According to r2SCAN+rVV10, OsAgTlCl6 in C2, No. 5 has a mean Bader basin volume V_Bader of Tl of 31.4 Å3, a mean Bader basin volume V_Bader of Ag of 21.2 Å3, a mean Bader basin volume V_Bader of Os of 13.8 Å3 and a mean Bader basin volume V_Bader of Cl of 28.5 Å3.
At the r²SCAN level, Gd2In in P63/mmc shows a shear modulus G of 26.0 GPa, a Young modulus of 67.3 GPa, a Poisson's ratio of 0.29, a calculated density of 8.23 g/cm3, an incompressibility K of 53.8 GPa and an AU of 0.44.
At the r2SCAN+SOC level, Sn2ZnCdCs4 in C2/m, No. 12 shows a spin splitting of the valence band of 0.00 meV, a spin-splitting coefficient αVB of 0.00 eV Å, a CB spin splitting of 0.00 meV and a spin-splitting coefficient αCB of 0.00 eV Å.
According to r²SCAN, IrMg5 in C2/m, No. 12 has a shear modulus G of 33.7 GPa, a Young modulus of 82.9 GPa, a Poisson's ratio of 0.23, a calculated density of 4.49 g/cm3, an incompressibility K of 48.1 GPa and an AU of 4.0.
According to r²SCAN, InPtZr in P-62c, No. 190 has an avg. Bader charge (Zr) of 1.70 e, an avg. Bader charge (Pt) of -1.86 e and an avg. Bader charge (In) of 0.16 e.
At the r2SCAN+rVV10 level, ZnIBr in Ima2, No. 46 shows a cell volume per atom of 34.2 Å^3/atom.
At the HSE06 level, InNaK2Sb2 in Cmce, No. 64 shows a calculated VBM–CBM gap of 1.27 eV.
At the r²SCAN level, YbPd2Al3 in P6/mmm shows a shear modulus G of 57.1 GPa, a Young modulus of 147 GPa, a Poisson's ratio of 0.28, a calculated density of 7.34 g/cm3, an incompressibility K of 112 GPa and an AU of 0.02.
According to r2SCAN+rVV10, YTmRb2S4 in P2/m, No. 10 has an electron effective mass of 0.56 m₀.
At the r2SCAN+rVV10 level, SnTlLiBr6 in P-31c, No. 163 shows a DOS effective mass md* of the conduction band of 1.3 m₀, a conduction-band effective DOS at 300 K of 3.7e+19 cm⁻³, an energy offset of the second conduction band from the first of 0.11 eV, a hole effective mass mh* of 0.81 m₀, a density-of-states mass md* for holes of 1.3 m₀ and a valence-band effective DOS at 300 K of 3.8e+19 cm⁻³.
At the r²SCAN level, Ni9CeSi4 in I4/mcm, No. 140 shows a Drude plasma frequency of 2.19 eV, a square root of the mean-square Fermi velocity of 1.68 ×10⁵ m/s, an interconnect figure of merit ρλ of 19.1 ×10⁻¹⁶ Ω m², a smallest principal plasma frequency of 1.94 eV, a maximum plasma frequency of 2.60 eV and a ρ × λ (best axis) of 13.9 ×10⁻¹⁶ Ω m².
At the r²SCAN level, Al4Pd3ScLa2 in P-4m2, No. 115 shows a magnitude of CQ(Sc) of 4.27 MHz and a position of the highest-frequency peak in the scandium NQR spectrum of 0.916 MHz.
At the r²SCAN level, YbZn2As2 in P-3m1 shows a magnitude of CQ(As) of 15.1 MHz and a position of the highest-frequency peak in the arsenic NQR spectrum of 7.57 MHz.
At the r²SCAN level, NiZr3Ge3 in C2/m, No. 12 shows an optical absorption per unit volume of a small spherical particle in water between 400 and 700 nm of 13 μm²/μm³ and an optical absorption per unit volume of a small spherical particle in water between 700 and 1350 nm of 5.1 μm²/μm³.
At the r²SCAN level, SnAuBa2 in P21/m, No. 11 shows a barium 5d density of states at the Fermi energy per eV per barium atom of 0.58, a gold 5d density of states at the Fermi energy per eV per gold atom of 0.066, a tin 5s density of states at the Fermi energy per eV per tin atom of 0.025 and a tin 5p density of states at the Fermi energy per eV per tin atom of 0.72.
According to r2SCAN+rVV10, BaH2I in Fmmm, No. 69 has an electron effective mass along a of 0.43 m₀, a me* along b of 0.43 m₀ and an electron effective mass along the c axis of 8.4 m₀.
According to r²SCAN, AgZr4Si4 in C2/m, No. 12 has a bulk elastic modulus of 145 GPa.
At the r²SCAN level, Zn4Au2La in Cmmm, No. 65 shows an unscreened free-carrier plasma energy ħω_p of 5.89 eV, a smallest principal value of unscreened ħω_p of 3.99 eV, a lowest plasmon energy of 11.58 eV, a Q_LSP (−ε′/ε″) at 633 nm of 0.33, a solar absorptance of an opaque sample of 31 % and a light transmittance τv of a 10 nm layer of 21 %.
According to r²SCAN, AlMgCu2Se4 in I-42m, No. 121 has a site-projected magnetic moment of Cu of 0.15 μ_B and a site-projected magnetic moment of Se of 0.04 μ_B.
According to r²SCAN, Mn3Nb2Zr in P4/mmm, No. 123 has a DOS(EF) of 0.87 per eV per atom.
At the r2SCAN+rVV10 level, C2H9N9O in P-1, No. 2 shows a ΔEf of -0.14 eV per atom.
According to HSE06, MnRb2HCl6 in I4/mmm, No. 139 has a calculated min. direct gap of 2.54 eV.
According to r2SCAN+SOC, Ca2Ra2P2O in I4/mmm, No. 139 has a spin splitting of the valence band of 0.00 meV, a spin-splitting coefficient αVB of 0.00 eV Å, a CB spin splitting of 0.00 meV and a spin-splitting coefficient αCB of 0.00 eV Å.
At the r2SCAN+rVV10 level, C8H12N6O3 in P-1, No. 2 shows a N 2p PDOS per atom integrated over occupied states of 3.7 and a centre of gravity of the occupied N 2p states with respect to the top of the valence band of -5.06 eV.
At the r²SCAN level, Ga3NiSr2 in Pmm2, No. 25 shows a real part of the dielectric function at 633 nm of -7.3 and an absorptive part ε2 of the complex permittivity for 633 nm light of 12.
According to r²SCAN, PtTi in P21/m, No. 11 has a resistivity–mean free path product along the worst axis of 18.6 ×10⁻¹⁶ Ω m².
At the r²SCAN level, Cu4MgSr in F-43m, No. 216 shows a closest Cu–Cu contact distance of 2.55 Å, a first-neighbor distance r(Mg–Cu) of 3.04 Å and a first-neighbor distance r(Sr–Cu) of 3.05 Å.
At the r²SCAN level, Al3V12Sb in Pmmm, No. 47 shows a DOS(EF) of 1.22 per eV per atom.
At the r²SCAN level, Mg2In3CrS8 in R-3m shows a bulk modulus divided by modulus of rigidity of 2.50, a longitudinal wave velocity of 5.47 km s⁻¹, a transverse sound velocity of 2.79 km s⁻¹, an average sound speed v_avg of 3.13 km s⁻¹, a ΘD of 334 K and a lower limit of lattice thermal conductivity of 0.79 W/(m K).
At the r²SCAN level, Heusler SnTiPd2 in Fm-3m, No. 225 shows a ΔEf of -0.61 eV per atom.
At the r²SCAN level, NiPtCu in Imm2 shows a ΔEf of -0.08 eV per atom.
According to r²SCAN, In12AgCa4 in Im-3m, No. 229 has a reflectance (λ = 450 nm) of 72 %, a reflectance (λ = 550 nm) of 77 %, a reflectance (λ = 633 nm) of 79 % and a reflectance (λ = 650 nm) of 79 %.